formula	space group	system	theory	remark	ZPL for capture of a valence-band hole (initial charge state -2) [eV]	relaxation energy E_rel (hole capture, initial charge -2) [eV]	average phonon energy for hole capture in charge state -2 [meV]	emission peak energy for radiative hole capture in charge state -2 [eV]
Dy2OS2	P21/c	interstitial S	r2SCAN with HSE06 band edges	further charges may be stable	2.14	0.92	30	1.22